Computed values

inward diffusion of oxygen at the Si-terminated (011) face of RhSi with the MnP structure (a, b, c labelled so that b < a < c, most weakly bound adatom of the O layer at 5.1 atoms per square nanometre (4 per cell), all other adatoms left adsorbed, from the lowest-energy site on the surface to the lowest-energy site no deeper than 2.15 Å) was studied in BEEF-vdW on rescaled rev-vdW-DF2 geometries (remark: not checked against measurements; metastable, as a structure with a displaced host atom lies lower; the saddle leads to a state with a displaced host atom), where its overall classical barrier height (ZPE excluded) equals 1.78 eV.

Within r2SCAN, an O atom (bonded to 2 In and 1 Ga; 2.65 Å from the defect) at an O vacancy holding one H (charge -1; as H on metal; the missing O was bonded to 2 In and 2 Ga; nearest metals In at 1.6 Å, In at 2.0 Å, Ga at 2.2 Å, Ga at 3.0 Å and Ga at 3.3 Å) in amorphous In-Ga oxide (In:Ga = 2:1) (remark: not checked against measurements; a learned potential made the glass; it may ionize in a larger cell; metals trap two of the electrons, and in HSE06 such forms are almost never as stable as charge +1; includes a lasting rearrangement of the glass; without the cell's charged background, about 0.2 eV higher per unit of positive charge; with the core hole its sign may differ) is found to have an initial-state chemical shift of the O 1s binding energy from its mean in the defect-free film of -0.34 eV and an initial-state oxygen 1s core-electron binding energy minus that of the same atom without the defect of -0.15 eV.

the reaction TiBr4(g) + 8 SiH2I2(g) → TiSi2(s) + 4 SiI4(g) + 2 SiBr2(g) + 8 H2(g), per TiBr4 consumed was studied in rev-vdW-DF2 (remark: this method missed its lab check, putting depositions too far uphill), where its reaction energy from total electronic energies equals 2.39 eV, its Gibbs free energy of reaction at 200 °C and 1 bar partial pressure of each gas equals -0.04 eV, its Gibbs free energy of reaction at 300 °C and 1 bar partial pressure of each gas equals -0.48 eV and its Gibbs free energy of reaction at 400 °C and 1 bar partial pressure of each gas equals -0.93 eV.

Within HSE06, a H interstitial defect adjacent to a N-on-O substitution in bixbyite In2O3 (space group Ia-3, no. 206) (spin-polarized, total moment 1 μB at charge state +3 and 0 μB at charge state +2, not the lowest-energy structure but a metastable one at charge state +3) (remark: it has rearranged away from the named sites; one charge is never the lowest (negative U); the pair isn't bound at some charges; such energies were too low in their lab check) is found to have a vertical photoluminescence energy for electron capture at charge +3 of 0.61 eV.